First-principles data

formula, space group, case, method, remark, result
Co2Ni (1 0 0) surface, I4/mmm, film thickness 6.1 Å, MS1, doubtful: it includes the strain energy of another functional's geometry, surface energy 2.56 J/m2
CaLa4N4 (1 0 0) surface, I4/m, film thickness 8.2 Å, r2SCAN+SOC, -, density of states within about 0.2 eV of the Fermi level 0.384 states/eV per atom
dipotassium diselenide, P-62m, "calcium-for-potassium substitution (site 1 of 2), 1 in every 18 substituted", MACE-MPA-0+D3(BJ) (machine-learned potential), -, substitution energy -1.67 eV
AlGaSe2Zr6, Amm2, -, PBEsol, -, volume 20.7 Å³/atom
Ag9AuSn4, P-1, close pair, PBEsol, -, density of states within about 0.4 eV of the Fermi level 0.305 states/eV per atom; interaction energy of the pair (negative for attraction) 0.034 eV
F6NiRh (10-10) surface, R-3, film thickness 5.7 Å, HSE12s, -, largest spin moment on one atom 1.833 μB
AsCuO2, P-1, "nanosheet, 2-layer-thick film", r2SCAN+D3(BJ), -, electron effective mass 1.53 m_e
Co3SiTi2, P6_3/mmc, "manganese-for-titanium substitution, 1 in every 12 substituted", PBEsol, -, substitution energy 1.13 eV
Bi2I2STe, Pm, "nanosheet, 2-layer-thick film", rVV10, -, cleavage energy 0.32 J/m2
SnGe11Si2, Cm, "neutral Ge vacancy (site 9 of 11), 42-atom cell", r²SCAN, doubtful, net spin moment of the cell 0.209 μB; largest spin moment on one atom 0.034 μB
Cs2CaCdI6, P-3m1, "(10-10) surface, 7.1 Å film", LDA, -, electron affinity 3.11 eV
Mg5STe4, Imm2, -, HSE06, -, calculated band gap 2.84 eV
AuK3Sn4, Pmmn, "neutral gold monovacancy, vs. pure elements, 32 atoms/cell", r²SCAN, -, formation energy 1.38 eV
Cd4S4SeSn (11-20) surface, R3m, film thickness 3.9 Å, PBEsol, -, ionization potential 5.86 eV
Ca3N, P63/mcm, "O substituting for N, 1 in 6", r2SCAN+rVV10, -, substitution energy -3.41 eV
LiLaSn2, Cmcm, "Lu substituting for La, 12.5% Lu", r²SCAN, -, lattice constant a 4.595 Å; lattice constant b 19.20 Å; lattice constant c 4.527 Å; mean distance from the doped site to its 14 nearest neighbours 3.481 Å; change in volume per atom -1.413 %